Calculated properties

When a neutral missing gallium atom (site 1 of 2) in Al2GaAs3 (Pm) (24-atom supercell, referenced to the pure elements) is calculated with r2SCAN (remark: doubtful), the formation energy is 3.90 eV.
When NiCu3Co6Ru6 (Fmm2) is calculated with PBEsol, the volume is 11.8 Å³/atom.
We ran r²SCAN+rVV10 on PtBi2NiO6 (R3) and found that its largest spin moment on one atom is 1.637 μB.
When PbCuY (10-10) (P63mc) (3.9 Å thin film) is calculated with PBEsol, the density of states within about 0.2 eV of the Fermi level is 0.979 states/eV per atom.
We ran HSE06 on GaPd2La (11-20) (R-3m) (8.8 Å thin film) (remark: doubtful: it includes the strain energy of another functional's geometry) and found that its surface energy is 1.15 J/m2.
We ran LDA on Cd2MgS2Se (100) (Imm2) (6.2 Å thin film) and found that its ionization potential is 6.12 eV.
When CoIrTiSi (F-43m) is calculated with vdW-DF-C09 (remark: not the ground state), the theoretical gap between filled and empty levels is 0.000 eV.
We ran PBEsol on Se substituting for Br (next to 1 Fe) in Cs3FeBr5 (I4/mcm) (1 in 20) and found that its net spin moment of the cell is 17 μB and its largest spin moment on one atom is 3.440 μB.
When Zn2Cd3SeTe4 (Imm2) is calculated with MS0 (remark: doubtful: it includes the strain energy of another functional's geometry), the formation energy is -0.47 eV/atom.
We ran PBEsol+U+SOC on substitutional lutetium on the titanium site in osbornite (TiN) (on 1 of 16 sublattice sites) and found that its density of states within about 0.4 eV of the Fermi level is 0.384 states/eV per atom.
When a neutral missing carbon atom (site 1 of 3) in Zr8C4O (P-4m2) (26-atom supercell, referenced to the pure elements) is calculated with r2SCAN, the formation energy is 2.44 eV.
When substitutional hafnium on the yttrium site in Zn2Ni3Y (Cmmm) (on 1 of 6 sublattice sites) is calculated with TM, the density of states within about 0.4 eV of the Fermi level is 0.643 states/eV per atom.